Calculated properties

Ca-substituted perovskite SrTiO3 (4 Ca on Sr sites per 8 formula units), pseudomorphic (111) film on SrRuO3, one SQS supercell, P1 symmetry by r²SCAN+rVV10 (remark: not checked against measurements; the perovskite cell's tilts and polarity may come from its cation order) => elastic strain energy relative to the stress-free state 19.2 meV per formula unit
perovskite KNbO3, (111) film at +2% biaxial strain, space group Cm by LDA (remark: not checked against measurements) => elastic strain energy relative to the stress-free state 45.6 meV per formula unit, avg. in-plane stress (tensile +, compressive −) 5.7 GPa